Relaxed structures from a DFT study of a Ga vacancy near the interface of SiO2 on the polar faces of GaN

They can include metastable forms and reference structures, such as a clean host or a free molecule. Learned potentials proposed many of the starting structures, and made any amorphous part.

A periodic cell (Ga78H6N75O73Si33, charge +3), relaxed in r2SCAN:
265
Lattice="11.4786 0 0 -0.4415 11.4701 0 0.483 -0.349 25.1699" pbc="T T T"
N 2.3 8.844 0.407
N 8.484 7.147 0.471
N 4.561 11.114 0.542
N 5.403 8.001 0.64
N 9.393 4.176 0.683
N 6.256 4.875 0.718
N 3.216 5.735 0.683
N 0.126 6.475 0.68
N 1.882 0.463 0.824
N 1.017 3.478 0.828
N 10.735 9.536 0.789
N 10.332 1.214 0.871
N 7.204 1.962 0.866
N 4.108 2.728 0.945
N 7.742 10.35 0.918
Ga 4.053 9.356 1.111
Ga 6.722 0.157 1.21
Ga 8.023 5.406 1.247
Ga 1.875 7.059 1.226
Ga 10.265 7.712 1.222
Ga 7.229 8.483 1.157
Ga 3.702 0.893 1.301
Ga 11.128 4.744 1.334
Ga 4.989 6.168 1.29
Ga 1.047 10.089 1.282
Ga 8.99 2.439 1.412
Ga 2.762 4.004 1.409
Ga 9.55 10.911 1.391
Ga 0.58 1.721 1.47
Ga 5.871 3.197 1.504
N 8.057 5.487 3.233
N 1.901 7.049 3.232
N 10.253 7.777 3.214
N 7.21 8.494 3.174
N 4.085 9.336 3.181
N 6.733 0.139 3.285
N 3.677 0.895 3.31
N 11.144 4.729 3.303
N 4.984 6.246 3.283
N 1.029 10.071 3.264
N 0.585 1.683 3.403
N 8.954 2.435 3.374
N 5.867 3.194 3.428
N 2.769 3.988 3.354
Ga 7.651 10.321 3.362
N 9.45 10.85 3.382
Ga 5.418 8.051 3.539
Ga 1.909 0.381 3.94
Ga 3.205 5.777 3.93
Ga 0.116 6.524 3.897
Ga 8.526 7.24 3.936
Ga 2.343 8.808 3.898
Ga 10.754 9.52 3.911
Ga 4.54 11.094 3.906
Ga 10.293 1.184 3.991
Ga 7.198 1.908 3.967
Ga 4.078 2.687 3.98
Ga 0.997 3.487 3.975
Ga 9.378 4.246 3.956
Ga 6.331 4.997 3.957
N 8.525 7.242 5.842
N 1.881 0.376 5.908
N 10.277 1.168 5.947
N 7.182 1.91 5.918
N 4.077 2.704 5.941
N 0.995 3.481 5.911
N 9.361 4.239 5.907
N 6.307 5.015 5.911
N 3.248 5.792 5.888
N 0.128 6.542 5.871
N 2.393 8.818 5.876
N 10.769 9.543 5.876
N 4.542 11.088 5.896
N 5.728 8.116 6.063
N 6.758 8.601 6.342
Ga 11.134 4.751 6.534
Ga 1.891 7.033 6.53
Ga 3.592 0.942 6.575
Ga 0.618 1.715 6.579
Ga 8.943 2.474 6.562
Ga 5.848 3.245 6.568
Ga 2.734 4.002 6.569
Ga 8.06 5.555 6.604
Ga 10.209 7.785 6.551
Ga 1.049 10.069 6.598
Ga 6.504 0.364 6.717
Ga 4.955 6.1 6.685
Ga 3.988 9.446 6.697
Ga 9.756 10.902 6.671
N 1.921 7.051 8.444
N 3.638 0.902 8.51
N 0.598 1.671 8.519
N 8.91 2.46 8.471
N 5.84 3.235 8.501
N 2.712 4.015 8.499
N 11.135 4.717 8.47
N 10.249 7.805 8.491
N 9.427 10.821 8.503
N 6.742 0.153 8.553
N 8.021 5.512 8.555
N 4.974 6.278 8.572
N 7.161 8.56 8.63
N 4.108 9.323 8.579
N 1.007 10.092 8.561
Ga 0.139 6.524 9.019
Ga 10.259 1.208 9.065
Ga 4.042 2.739 9.099
Ga 7.171 1.985 9.194
Ga 0.963 3.468 9.219
Ga 9.368 4.241 9.15
Ga 3.184 5.774 9.23
Ga 8.48 7.304 9.201
Ga 2.309 8.783 9.208
Ga 7.655 10.302 9.181
Ga 4.511 11.138 9.223
Ga 1.894 0.405 9.276
Ga 6.276 4.988 9.29
Ga 5.468 8.038 9.273
Ga 10.746 9.513 9.268
N 10.224 1.193 10.917
N 0.217 6.531 10.875
N 3.982 2.766 10.967
N 7.116 1.969 11.11
N 9.348 4.214 11.076
N 3.211 5.77 11.133
N 2.365 8.807 11.129
N 7.738 10.385 11.122
N 0.888 3.433 11.223
N 8.501 7.274 11.186
N 4.523 11.155 11.159
N 1.924 0.42 11.299
N 6.207 4.962 11.272
N 5.458 8.06 11.274
N 10.779 9.493 11.27
Ga 11.096 4.853 11.633
Ga 4.112 9.345 11.588
Ga 6.806 0.17 11.745
Ga 8.918 2.435 11.707
Ga 10.333 7.585 11.714
Ga 9.527 10.92 11.722
Ga 3.745 1.069 11.812
Ga 0.42 1.576 11.765
Ga 5.707 3.132 11.781
Ga 2.704 4.001 11.828
Ga 8.013 5.464 11.797
Ga 1.874 7.002 11.83
Ga 7.268 8.623 11.908
Ga 4.902 6.271 12.006
Ga 1.082 10.05 11.957
O 10.612 6.062 13.059
O 10.982 0.363 13.196
O 4.874 2.048 13.224
H 2.721 3.919 13.347
H 1.645 6.939 13.332
O 6.649 -0.173 13.469
O 8.929 1.982 13.45
O 8.179 5.297 13.574
O 7.419 8.938 13.692
O 1.478 9.808 13.684
O 4.804 6.372 13.812
Si 9.833 0.941 14.287
Si 9.598 5.585 14.268
Si 7.09 10.351 14.433
O 8.528 11.109 14.737
Si 4.965 2.444 14.843
O 6.064 3.656 14.861
O 10.156 4.246 14.941
O 3.161 8.094 14.88
O 3.584 10.656 14.943
Si 2.406 9.524 14.963
Si 3.925 6.689 15.142
O 3.514 2.93 15.345
O 2.814 5.5 15.329
O 9.629 6.84 15.281
O 10.586 1.692 15.491
O 5.457 1.215 15.749
O 0.988 3.511 15.682
O 6.123 10.25 15.738
Si 10.902 3.224 15.95
Si 2.493 4.039 15.951
O 7.37 5.874 16.025
Si 4.756 11.096 15.988
Si 6.777 4.346 16.159
O 1.569 9.618 16.323
Si 8.522 6.971 16.446
O 4.776 6.825 16.547
O 7.905 3.329 16.699
O 8.206 8.553 16.657
O 10.518 9.897 16.853
O 5.609 4.473 17.281
O 10.35 3.391 17.476
O 2.617 4.126 17.534
Si 0.507 9.621 17.516
Si 9.043 9.675 17.495
O 4.223 10.832 17.487
O 8.13 10.997 17.683
Si 5.263 5.961 17.857
O 9.117 6.494 17.872
Si 8.818 3.234 18.047
O 0.547 8.184 18.282
O 0.901 10.81 18.565
O 6.597 6.455 18.683
O 8.58 1.847 18.822
Si 2.746 4.89 18.933
O 4.059 5.846 18.922
Si 4.883 -0.15 19.015
Si 8.017 0.346 18.984
O 9.406 9.227 19.023
O 6.426 0.3 19.133
O 8.346 4.386 19.097
Si 8.126 5.992 19.056
O 1.456 5.823 19.225
O 3.992 1.179 19.3
Si 0.997 7.329 19.581
O 2.911 3.688 19.982
O 4.045 10.067 19.998
Si 1.194 -0.111 20.086
O 1.633 1.434 20.298
Si 3.115 2.126 20.288
O 2.262 8.078 20.259
O 8.153 11.117 20.342
Si 9.43 10.135 20.371
O 8.585 6.648 20.457
O 11.228 7.199 20.634
O 10.707 11.108 20.554
Si 2.881 9.412 20.92
O 1.712 10.517 21.083
Si 9.763 7.405 21.259
O 9.425 8.979 21.501
O 3.935 2.216 21.689
O 5.399 0.074 22.252
O 3.268 8.981 22.467
Si 4.841 1.483 22.771
O 9.696 6.767 22.791
O 5.771 8.936 23.347
O 4.933 4.466 23.488
O 11.077 4.559 23.52
O 2.322 5.013 23.534
O 1.128 7.634 23.476
O 6.052 2.228 23.579
O 9.734 2.214 23.612
O 8.383 4.455 23.634
O 6.976 6.537 23.608
O 1.132 1.198 23.706
Si 2.278 8.704 23.727
Ga 5.573 10.671 23.67
O 4.266 6.901 23.757
O 7.757 -0.285 23.92
O 3.731 0.964 23.927
Ga 6.619 3.996 23.912
Ga 0.762 5.886 23.863
Si 8.547 6.976 23.889
O 8.316 8.588 23.93
O 1.59 10.18 23.879
O 9.908 10.645 23.863
Ga 10.864 0.905 24.038
Si 9.799 3.759 24.021
Si 3.771 5.368 24.039
Si 5.734 7.531 24.01
Si 2.312 0.263 24.216
Si 8.454 10.138 24.258
H 11.192 9.289 24.939
H 7.664 1.631 25.008
H 1.511 3.081 24.972
H 4.687 2.411 25.098

A periodic cell (Ga78H6N75O73Si33, charge +3), relaxed in r2SCAN:
265
Lattice="11.4786 0 0 -0.4415 11.4701 0 0.483 -0.349 25.1699" pbc="T T T"
N 2.299 8.852 0.44
N 8.461 7.191 0.486
N 4.595 11.115 0.596
N 9.376 4.186 0.722
N 3.217 5.746 0.728
N 0.112 6.487 0.723
N 5.4 8.009 0.656
N 6.243 4.885 0.761
N 10.705 9.565 0.84
N 7.725 10.368 0.829
N 1.884 0.464 0.859
N 10.311 1.19 0.921
N 7.194 1.928 0.909
N 1.006 3.474 0.866
N 4.105 2.732 0.978
Ga 8.008 5.438 1.246
Ga 10.242 7.735 1.226
Ga 7.196 8.552 1.214
Ga 4.072 9.349 1.178
Ga 3.718 0.886 1.318
Ga 1.872 7.071 1.251
Ga 1.03 10.092 1.302
Ga 6.756 0.111 1.355
Ga 8.975 2.434 1.431
Ga 2.759 4.008 1.434
Ga 11.118 4.746 1.352
Ga 4.994 6.212 1.352
Ga 0.561 1.706 1.495
Ga 5.876 3.188 1.521
Ga 9.448 10.892 1.483
N 7.187 8.534 3.16
N 4.104 9.312 3.223
N 3.678 0.89 3.33
N 11.138 4.731 3.332
N 8.049 5.513 3.273
N 4.988 6.27 3.326
N 1.886 7.051 3.264
N 10.23 7.781 3.257
N 1.026 10.067 3.289
N 6.759 0.103 3.353
N 0.574 1.678 3.436
N 8.945 2.446 3.409
N 2.764 3.988 3.386
N 9.401 10.836 3.438
N 5.869 3.183 3.453
Ga 5.465 8.067 3.839
Ga 1.912 0.378 3.945
Ga 9.364 4.257 3.947
Ga 3.214 5.786 3.932
Ga 0.102 6.532 3.885
Ga 8.46 7.302 3.861
Ga 2.362 8.816 3.911
Ga 10.748 9.542 3.922
Ga 7.618 10.253 3.889
Ga 4.54 11.08 3.929
Ga 10.275 1.167 4.007
Ga 7.19 1.882 3.993
Ga 4.076 2.677 3.983
Ga 0.991 3.48 3.983
Ga 6.308 4.992 3.955
N 1.894 0.376 5.92
N 0.982 3.473 5.933
N 9.326 4.309 5.927
N 6.295 4.981 5.929
N 3.267 5.815 5.907
N 0.059 6.559 5.893
N 8.246 7.519 5.894
N 5.766 8.137 5.886
N 2.429 8.822 5.904
N 10.767 9.557 5.904
N 7.55 9.963 5.907
N 4.546 11.08 5.922
N 10.234 1.12 5.982
N 7.178 1.831 5.955
N 4.071 2.688 5.954
N 7.189 8.541 6.402
Ga 6.751 0.024 6.545
Ga 3.648 0.888 6.547
Ga 0.582 1.659 6.538
Ga 8.917 2.462 6.513
Ga 5.854 3.178 6.534
Ga 2.758 4.006 6.531
Ga 11.129 4.745 6.515
Ga 5.055 6.305 6.549
Ga 1.892 7.055 6.486
Ga 10.19 7.842 6.518
Ga 9.386 10.742 6.519
Ga 7.991 5.582 6.572
Ga 4.212 9.306 6.555
Ga 1.049 10.076 6.564
N 1.93 7.052 8.428
N 6.76 0.103 8.519
N 3.651 0.882 8.511
N 0.615 1.665 8.509
N 8.909 2.443 8.455
N 5.837 3.229 8.495
N 2.716 4.001 8.484
N 11.131 4.717 8.471
N 8.008 5.525 8.55
N 5.009 6.275 8.531
N 10.229 7.813 8.484
N 4.16 9.304 8.542
N 9.43 10.787 8.482
N 1.007 10.088 8.562
Ga 10.299 1.2 9.001
Ga 0.179 6.508 8.991
Ga 7.146 1.974 9.13
Ga 4.041 2.714 9.066
Ga 9.382 4.185 9.122
Ga 1.911 0.399 9.241
Ga 0.973 3.456 9.182
Ga 3.176 5.739 9.171
Ga 2.309 8.801 9.157
Ga 10.752 9.54 9.25
Ga 4.532 11.125 9.17
Ga 6.251 4.963 9.269
Ga 8.733 7.064 9.336
Ga 7.759 10.66 9.305
Ga 5.144 7.927 9.38
N 10.223 1.165 10.879
N 3.976 2.764 10.948
N 0.206 6.534 10.854
N 7.115 1.951 11.074
N 9.343 4.206 11.059
N 3.222 5.773 11.09
N 2.38 8.803 11.1
N 4.521 11.162 11.137
N 0.885 3.434 11.207
N 8.5 7.266 11.199
N 7.733 10.369 11.152
N 1.92 0.415 11.289
N 6.202 4.948 11.262
N 5.457 8.063 11.269
N 10.784 9.48 11.278
Ga 11.097 4.849 11.61
Ga 4.096 9.387 11.615
Ga 0.423 1.578 11.727
Ga 8.918 2.407 11.668
Ga 9.564 10.915 11.749
Ga 6.764 0.191 11.768
Ga 3.729 1.069 11.783
Ga 5.701 3.108 11.755
Ga 2.705 3.997 11.8
Ga 7.995 5.41 11.811
Ga 1.886 7 11.793
Ga 10.376 7.596 11.763
Ga 7.258 8.613 11.923
Ga 1.099 10.049 11.942
Ga 4.889 6.22 12.019
O 10.6 6.078 13.041
O 10.974 0.363 13.19
O 4.896 2.026 13.204
H 2.751 3.961 13.321
H 1.65 6.921 13.295
O 8.895 1.949 13.413
O 6.168 11.196 13.455
O 8.181 5.305 13.578
O 7.435 8.891 13.697
O 1.502 9.785 13.662
O 4.824 6.377 13.808
Si 9.811 0.934 14.274
Si 9.605 5.585 14.269
Si 7.084 10.305 14.445
O 8.512 11.091 14.702
Si 4.977 2.425 14.83
O 6.07 3.642 14.849
O 10.184 4.234 14.896
O 3.161 8.068 14.861
O 3.587 10.628 14.948
Si 2.408 9.499 14.963
Si 3.93 6.67 15.144
O 3.518 2.904 15.319
O 2.828 5.47 15.3
O 9.642 6.83 15.285
O 10.562 1.691 15.469
O 5.472 1.187 15.723
O 0.997 3.484 15.668
O 6.119 10.217 15.744
Si 10.908 3.216 15.935
Si 2.504 4.013 15.942
O 7.381 5.86 16.009
Si 4.754 11.075 16
Si 6.784 4.333 16.152
O 1.556 9.577 16.307
Si 8.526 6.96 16.449
O 4.78 6.805 16.542
O 8.209 8.543 16.634
O 7.916 3.314 16.677
O 10.521 9.881 16.844
O 5.615 4.459 17.269
O 10.352 3.392 17.452
O 2.634 4.113 17.519
Si 0.507 9.599 17.519
Si 9.046 9.661 17.49
O 4.218 10.822 17.493
O 8.132 10.985 17.661
Si 5.269 5.942 17.86
O 9.121 6.482 17.868
Si 8.821 3.218 18.036
O 0.538 8.165 18.287
O 0.921 10.797 18.543
O 6.607 6.44 18.669
O 8.588 1.828 18.798
Si 2.749 4.869 18.931
O 4.065 5.823 18.918
Si 4.885 -0.168 19.033
Si 8.023 0.326 18.975
O 9.395 9.202 19.008
O 6.432 0.28 19.115
O 8.347 4.371 19.078
Si 8.136 5.979 19.061
O 1.46 5.804 19.201
O 4.003 1.166 19.307
Si 0.999 7.306 19.587
O 2.912 3.664 19.97
O 4.044 10.048 20.005
Si 1.202 -0.131 20.073
O 2.273 8.055 20.242
O 1.642 1.412 20.29
Si 3.123 2.106 20.304
O 8.157 11.091 20.323
Si 9.436 10.112 20.361
O 8.596 6.629 20.455
O 10.706 11.098 20.502
O 11.236 7.155 20.64
Si 2.88 9.385 20.933
O 1.701 10.483 21.068
Si 9.774 7.376 21.279
O 9.461 8.957 21.481
O 3.935 2.204 21.701
O 5.352 0.051 22.307
O 3.248 8.944 22.469
Si 4.829 1.478 22.807
O 9.679 6.746 22.803
O 5.736 8.95 23.384
O 4.917 4.456 23.529
O 1.118 7.641 23.513
O 6.047 2.226 23.596
O 11.067 4.569 23.563
O 2.316 5.017 23.584
O 6.968 6.547 23.628
O 9.75 2.214 23.656
O 8.368 4.432 23.663
Ga 5.613 10.693 23.727
O 7.797 -0.253 23.791
O 1.124 1.202 23.754
O 4.26 6.9 23.783
O 8.318 8.614 23.849
Si 2.283 8.701 23.759
O 9.931 10.639 23.83
Ga 0.756 5.893 23.906
Si 8.531 7.019 23.902
O 1.62 10.191 23.893
O 3.714 1.004 23.97
Ga 6.606 3.993 23.953
Si 5.725 7.543 24.045
Ga 10.857 0.887 24.09
Si 9.79 3.759 24.056
Si 3.768 5.373 24.086
Si 8.457 10.161 24.217
Si 2.311 0.272 24.256
H 1.501 3.072 25.01
H 11.134 9.344 24.991
H 7.649 1.554 25.051
H 4.675 2.417 25.131

A periodic cell (Ga78H6N75O73Si33, charge +4, net moment 1 μB), relaxed in r2SCAN:
265
Lattice="11.4786 0 0 -0.4415 11.4701 0 0.483 -0.349 25.1699" pbc="T T T"
N 2.314 8.842 0.399
N 8.51 7.171 0.472
N 5.416 8.014 0.631
N 4.595 11.123 0.552
N 9.412 4.175 0.698
N 3.257 5.731 0.71
N 0.154 6.462 0.682
N 1.883 0.448 0.823
N 1.027 3.458 0.841
N 6.291 4.938 0.762
N 10.718 9.556 0.825
N 7.731 10.363 0.826
N 10.315 1.172 0.894
N 7.205 1.944 0.865
N 4.121 2.73 0.9
Ga 4.072 9.363 1.147
Ga 1.899 7.062 1.232
Ga 10.3 7.72 1.209
Ga 7.243 8.529 1.176
Ga 6.756 0.125 1.315
Ga 3.709 0.894 1.287
Ga 8.076 5.431 1.28
Ga 1.042 10.08 1.297
Ga 8.993 2.426 1.419
Ga 2.773 3.992 1.421
Ga 11.153 4.736 1.352
Ga 5.008 6.232 1.373
Ga 0.565 1.696 1.474
Ga 5.886 3.205 1.466
Ga 9.465 10.881 1.471
N 7.26 8.473 3.114
N 1.925 7.052 3.235
N 10.296 7.768 3.212
N 4.113 9.344 3.184
N 6.742 0.111 3.317
N 3.661 0.923 3.283
N 11.159 4.726 3.316
N 8.081 5.469 3.252
N 5.013 6.286 3.34
N 1.041 10.07 3.275
N 0.575 1.677 3.406
N 8.956 2.428 3.381
N 5.875 3.196 3.402
N 2.779 3.995 3.357
N 9.404 10.82 3.445
Ga 5.495 8.096 3.719
Ga 8.553 7.24 3.847
Ga 7.614 10.238 3.763
Ga 1.909 0.388 3.946
Ga 3.228 5.784 3.932
Ga 0.149 6.518 3.894
Ga 2.375 8.816 3.904
Ga 10.767 9.524 3.916
Ga 4.507 11.13 3.923
Ga 10.285 1.165 3.999
Ga 7.196 1.893 3.975
Ga 4.086 2.695 3.98
Ga 1.006 3.474 3.975
Ga 9.398 4.224 3.963
Ga 6.337 4.991 3.958
N 5.849 8.957 5.607
N 6.726 9.841 5.62
N 8.686 7.113 5.792
N 1.857 0.396 5.911
N 7.181 1.857 5.926
N 4.067 2.738 5.939
N 0.99 3.477 5.913
N 9.372 4.227 5.918
N 6.321 4.989 5.922
N 3.246 5.789 5.893
N 0.161 6.527 5.877
N 2.426 8.824 5.882
N 10.794 9.54 5.889
N 4.42 11.213 5.906
N 10.272 1.163 5.957
Ga 11.148 4.741 6.549
Ga 1.926 7.058 6.54
Ga 6.594 0.159 6.623
Ga 3.573 0.974 6.588
Ga 0.605 1.713 6.586
Ga 8.924 2.442 6.565
Ga 5.86 3.158 6.569
Ga 2.718 3.99 6.577
Ga 8.057 5.482 6.636
Ga 10.318 7.793 6.576
Ga 4.089 9.464 6.634
Ga 1.094 10.085 6.597
Ga 4.919 5.933 6.738
Ga 9.774 10.901 6.678
N 6.748 0.142 8.532
N 3.628 0.918 8.528
N 0.599 1.677 8.529
N 8.91 2.454 8.477
N 5.841 3.236 8.505
N 2.713 4.021 8.508
N 11.142 4.718 8.483
N 1.935 7.056 8.452
N 10.27 7.801 8.503
N 9.442 10.817 8.513
N 8.032 5.507 8.573
N 4.988 6.269 8.579
N 4.132 9.329 8.552
N 1.018 10.097 8.564
N 7.205 8.564 8.837
Ga 0.165 6.515 9.039
Ga 10.27 1.214 9.075
Ga 4.043 2.739 9.112
Ga 7.159 1.962 9.177
Ga 0.969 3.465 9.236
Ga 9.383 4.218 9.168
Ga 3.176 5.771 9.247
Ga 2.333 8.8 9.193
Ga 7.674 10.391 9.213
Ga 4.52 11.152 9.198
Ga 1.9 0.411 9.286
Ga 6.287 4.968 9.317
Ga 8.553 7.251 9.255
Ga 5.417 8.036 9.28
Ga 10.766 9.518 9.284
N 10.229 1.187 10.927
N 0.227 6.527 10.892
N 3.985 2.772 10.98
N 7.118 1.964 11.104
N 9.356 4.207 11.091
N 3.221 5.77 11.143
N 2.38 8.808 11.119
N 7.743 10.384 11.144
N 4.526 11.162 11.145
N 0.893 3.432 11.239
N 8.517 7.265 11.211
N 1.925 0.42 11.311
N 6.215 4.957 11.286
N 5.464 8.059 11.268
N 10.786 9.488 11.279
Ga 4.12 9.361 11.587
Ga 8.917 2.423 11.714
Ga 11.105 4.85 11.654
Ga 9.541 10.917 11.744
Ga 6.795 0.176 11.753
Ga 3.746 1.068 11.813
Ga 0.424 1.573 11.781
Ga 5.712 3.121 11.792
Ga 2.71 3.999 11.844
Ga 8.019 5.447 11.82
Ga 1.888 7.01 11.837
Ga 10.357 7.584 11.751
Ga 7.271 8.617 11.922
Ga 4.907 6.265 12.018
Ga 1.094 10.048 11.953
O 10.612 6.068 13.074
O 10.971 0.354 13.211
O 4.883 2.028 13.228
H 1.659 6.942 13.339
H 2.733 3.924 13.362
O 8.905 1.958 13.453
O 6.184 11.236 13.46
O 8.181 5.296 13.592
O 7.435 8.908 13.701
O 1.467 9.768 13.674
O 4.814 6.394 13.818
Si 9.814 0.928 14.299
Si 9.601 5.58 14.287
Si 7.082 10.318 14.441
O 8.507 11.095 14.741
Si 4.963 2.421 14.85
O 6.057 3.638 14.871
O 10.166 4.231 14.932
O 3.147 8.076 14.909
O 3.565 10.638 14.932
Si 2.388 9.504 14.962
Si 3.925 6.678 15.152
O 2.824 5.475 15.305
O 9.629 6.826 15.307
O 3.51 2.902 15.351
O 10.57 1.68 15.498
O 5.455 1.184 15.746
O 0.988 3.488 15.682
O 6.102 10.212 15.732
Si 2.493 4.022 15.943
Si 10.901 3.21 15.954
O 7.368 5.847 16.038
Si 4.74 11.067 15.979
Si 6.772 4.32 16.174
O 1.528 9.617 16.303
Si 8.509 6.951 16.462
O 4.774 6.799 16.557
O 7.903 3.301 16.701
O 8.164 8.528 16.653
O 10.467 9.878 16.831
O 5.607 4.45 17.299
O 10.349 3.385 17.477
O 2.616 4.138 17.524
Si 0.456 9.591 17.485
Si 8.995 9.659 17.485
O 4.203 10.797 17.478
O 8.074 10.977 17.673
Si 5.263 5.94 17.87
O 9.108 6.488 17.891
Si 8.818 3.213 18.05
O 0.505 8.147 18.235
O 0.85 10.757 18.553
O 6.593 6.434 18.7
O 8.586 1.823 18.821
Si 2.733 4.903 18.922
O 4.059 5.836 18.938
Si 4.845 -0.129 18.987
Si 7.976 0.34 18.972
O 9.363 9.208 19.009
O 6.379 0.348 19.112
O 8.341 4.362 19.099
Si 8.122 5.968 19.07
O 3.923 1.192 19.224
O 1.454 5.84 19.224
Si 0.974 7.343 19.556
Si 1.118 -0.123 20.049
O 2.866 3.691 19.969
O 4.017 10.132 20.032
O 1.51 1.444 20.158
Si 2.991 2.11 20.183
O 2.219 8.136 20.227
O 8.085 11.086 20.328
Si 9.368 10.114 20.358
O 8.58 6.603 20.483
O 10.645 11.087 20.541
O 11.216 7.213 20.618
Si 2.832 9.456 20.916
O 1.677 10.581 21.079
Si 9.757 7.397 21.253
O 9.378 8.959 21.488
O 3.715 2.089 21.643
O 5.508 0.115 22.259
O 3.23 9.019 22.466
Si 4.668 1.406 22.679
O 9.738 6.777 22.799
O 5.712 8.93 23.338
O 5.882 2.288 23.388
O 11.146 4.503 23.527
O 1.175 7.566 23.454
O 4.982 4.328 23.568
O 8.487 4.503 23.61
O 2.376 4.924 23.57
O 6.995 6.487 23.637
O 1.104 1.187 23.729
O 9.724 2.198 23.654
O 4.347 6.792 23.705
Si 2.254 8.696 23.729
Ga 5.6 10.67 23.727
O 7.783 -0.275 23.797
O 9.917 10.605 23.812
O 3.697 0.836 23.886
Ga 0.817 5.835 23.873
Si 8.601 6.996 23.901
O 8.255 8.575 23.873
O 1.495 10.135 23.892
Si 9.856 3.74 24.043
Ga 6.732 4.435 23.974
Si 5.742 7.539 24.029
Ga 10.837 0.861 24.059
Si 3.808 5.304 24.087
Si 2.25 0.211 24.228
Si 8.448 10.136 24.209
H 7.711 1.574 25.008
H 1.514 3.062 24.986
H 11.15 9.349 24.979
H 4.676 2.432 25.054
